Computed values

According to DFT-r2SCAN, W7Rh2Ga (P4/mmm) has a bulk modulus of 290 GPa. At the DFT-r2SCAN level, UCo3Be2 (P6/mmm) shows a bulk modulus of 143 GPa.